Calculated properties

formula	space group	theory	remark	E_form [eV atom⁻¹]
AlSn intermetallic	Pm-3m	PBE+D3(BJ)	-	0.16
RbCd2AsSe	I-4m2	PET-OMAD-S+D3(BJ) (machine-learned potential)	-	-0.33
Ti4Ru2CN	P-3m1	PBE	-	-0.84
ZnPbO2 (zinc lead oxide)	P4mm	rev-vdW-DF2	-	-1.18
Pt3IrSi4 (platinum iridium silicide)	Pm	PBEsol	doubtful: it includes the strain energy of another functional's geometry	-0.74
PbGe7 (lead germanide)	P3m1	r2SCAN	doubtful: it includes the strain energy of another functional's geometry	0.11
Ba2SnPbO6 (barium tin lead oxide)	P4/mmm	MACE-MPA-0 (machine-learned potential)	-	-2.07
ordered SnReS3.5Se0.5	P3m1	PBE+D3(BJ)	-	-0.25